compound	space group	theory	formation energy from the elements [eV atom⁻¹]
rhombohedral LuGeCl$_{7}$	R$\bar{3}$	HSEsol	-1.66
monoclinic CaI$_{2}$O$_{8}$	P2	r²SCAN	-0.75
tetragonal HoKS$_{2}$	I4/mcm	r2SCAN+rVV10	-1.91
Ca3Ni7B2	R-3m	r²SCAN	-0.32
trigonal CoV$_{4}$Ge$_{3}$	P$\bar{3}$1m	PBEsol	-0.30
Gd2O2Se	P-3m1	PBE	-3.06
orthorhombic InBa$_{2}$KS$_{4}$	Ama2	r2SCAN+rVV10	-1.76
orthorhombic MnLi$_{2}$Se$_{2}$	Ibam	r2SCAN+rVV10	-1.19